Calculated properties

Sn<sub>3</sub>CuO<sub>4</sub> (No. 25), neutral Cu vacancy, pure-element reservoirs, 32-atom supercell by GGA-PBE (remark: doubtful: it includes the strain energy of another functional's geometry) → E<sub>f</sub> 0.85 eV
RuRe (No. 166), neutral Re-on-Ru antisite defect, 32-atom cell, Re-rich growth conditions by GGA-PBEsol → E<sub>f</sub> 0.05 eV
dihafnium sulfide (Hf<sub>2</sub>S) (No. 194), neutral S vacancy, 24-atom cell, S-rich growth conditions by GGA-PBE → E<sub>f</sub> 4.09 eV
Ti<sub>2</sub>ZrGeO<sub>8</sub> (No. 6), neutral O vacancy (site 4 of 8), pure-element reservoirs, 24-atom supercell by GGA-PBEsol → E<sub>f</sub> 3.82 eV
AlGa<sub>3</sub>N<sub>4</sub> (No. 6), neutral Al-on-Ga antisite defect (site 1 of 3), pure-element reservoirs, 32-atom supercell by MACE-MPA-0 (machine-learned potential) → E<sub>f</sub> -1.81 eV
SnGe<sub>4</sub>SiN<sub>8</sub> (No. 12), neutral Si-on-Ge antisite defect (6-fold site), pure-element reservoirs, 28-atom supercell by GGA-PBEsol → E<sub>f</sub> -2.26 eV
Al<sub>10</sub>MoNb (No. 148), neutral Mo-on-Nb antisite defect, pure-element reservoirs, 48-atom supercell by r²SCAN → E<sub>f</sub> 0.04 eV
B2 AlPd, neutral Al-on-Pd antisite defect, 32-atom cell, Al-rich growth conditions by GGA-PBE (remark: doubtful) → E<sub>f</sub> 0.07 eV